{"formula": "Cd3Hg3S4Te2", "sg": "P3m1", "xc": "B3PW91", "computed band gap [eV]": 0.2}
{"formula": "MoCuCo", "sg": "No. 11", "case": "using the MoIrCo cell parameters", "xc": "DFT-HSE06", "computed band gap [eV]": 0.0}
{"formula": "Sn₂GeCuSe₄", "sg": "No. 6", "xc": "r2SCAN+rVV10", "computed band gap [eV]": 0.0}
{"formula": "ordered RbI₁.₅Br₀.₅", "sg": "No. 12", "xc": "DFT-HSE06", "computed band gap [eV]": 2.8}
{"formula": "Cu₃Ni₃Sn₂", "sg": "No. 6", "case": "-2.4% (010) biaxial strain", "xc": "DFT-r2SCAN", "computed band gap [eV]": 0.0}
{"formula": "C₆H₃Cl₃", "sg": "No. 15", "case": "-1.6% (001) biaxial strain", "xc": "DSH", "computed band gap [eV]": 6.6}
{"formula": "MgCd₃Se₂Te₂", "sg": "No. 65", "xc": "SCAN", "computed band gap [eV]": 0.0}
{"formula": "CH₇N₇O₄", "sg": "No. 7", "case": "(001)-plane biaxial strain: +3.6%, cell clamped out of plane", "xc": "HSE06+D3(BJ)", "computed band gap [eV]": 4.1}
{"formula": "fcc Ar", "sg": "No. 225", "case": "at 3 GPa", "experimental value": "Ar (solid, Fm-3m) at ambient pressure: band gap 14.17 eV (Wannier exciton series limit, exciton absorption spectra)", "xc": "HSE06+D3", "computed band gap [eV]": 10.7}
{"formula": "HfCu₂", "sg": "No. 139", "xc": "DFT-PBEsol", "computed band gap [eV]": 0.0}
{"formula": "TiV₂CrC₄", "sg": "No. 160", "xc": "DFT-r2SCAN", "computed band gap [eV]": 0.0}
{"formula": "PbTaNO₂", "sg": "No. 74", "xc": "revM06", "computed band gap [eV]": 3.5}
{"formula": "NbW4", "sg": "I4/m", "xc": "DFT-HSE06", "computed band gap [eV]": 0.0}
{"formula": "Al₂TaC₂", "sg": "No. 71", "case": "at 1.5 GPa", "xc": "DFT-HSE06", "computed band gap [eV]": 0.0}
{"formula": "NaLiRaSnS4", "sg": "I-4", "case": "on the lattice of NaLiRaSnSe4", "xc": "DFT-HSE06", "computed band gap [eV]": 3.4}
{"formula": "α-GeTe", "sg": "No. 160", "case": "+1.5% shear, axes [11̄00] and [112̄0]", "experimental value": "unstrained GeTe (R3m): optical gap 0.8 eV (crystalline, approximate absorption edge, probably Burstein-shifted above the true gap)", "xc": "HSE12", "computed band gap [eV]": 0.7}
{"formula": "Li3In", "sg": "I4/mmm", "xc": "DFT-HSE06", "computed band gap [eV]": 0.0}
{"formula": "YAuTe₂", "sg": "No. 164", "case": "using the YAgTe₂ cell parameters", "xc": "TASK", "computed band gap [eV]": 0.6}
{"formula": "Ca₂GaNbO₆", "sg": "No. 87", "case": "using the Sr₂GaNbO₆ cell parameters", "xc": "DD-r2SCANH", "computed band gap [eV]": 5.8}
{"formula": "LiCu₂AgZrSe₄", "sg": "No. 111", "case": "+1.5% shear, axes [001] and [100]", "xc": "DFT-HSE06", "computed band gap [eV]": 2.4}
{"formula": "NaNCO", "sg": "No. 160", "case": "+2.4% (0001) biaxial strain", "xc": "DFT-HSE06", "computed band gap [eV]": 5.8}
{"formula": "Sr2CaSe3", "sg": "Cmcm", "xc": "DFT-HSE06", "computed band gap [eV]": 2.6}
{"formula": "TiPd₂", "sg": "No. 139", "case": "at 5 GPa", "xc": "SCAN", "computed band gap [eV]": 0.0}
{"formula": "Tl₂AsBi", "sg": "No. 122", "xc": "MN15-L", "computed band gap [eV]": 0.0}
{"formula": "B₄N₂PSb", "sg": "No. 8", "case": "(100)-plane biaxial strain: -3%, cell clamped out of plane", "xc": "rev-vdW-DF2", "computed band gap [eV]": 0.0}
{"formula": "C₅H₁₀N₂O₇P₂", "sg": "No. 2", "case": "at 2 GPa", "xc": "rVV10", "computed band gap [eV]": 4.6}
{"formula": "Pb4CaTe5", "sg": "R-3m", "xc": "DFT-HSE06", "computed band gap [eV]": 1.4}
{"formula": "In₂Ga₃Al₃As₈", "sg": "No. 156", "case": "ordering with P3m1 symmetry, 0% of pairs unlike", "xc": "MGGAC", "computed band gap [eV]": 1.4}
{"formula": "CoIn3Ni4", "sg": "P4/mmm", "xc": "DFT-r2SCAN", "computed band gap [eV]": 0.0}
{"formula": "Al₄CO₄", "sg": "No. 36", "case": "+4.5% shear, axes [010] and [100]", "xc": "DFT-HSE06", "computed band gap [eV]": 5.1}
{"formula": "bcc Nb", "experimental value": "band gap 0 eV (a metal, no gap)", "xc": "sX-LDA", "computed band gap [eV]": 0.0}
{"formula": "SiF₄", "sg": "No. 15", "case": "using the GeF₄ cell parameters", "xc": "r2SCANh", "computed band gap [eV]": 10.0}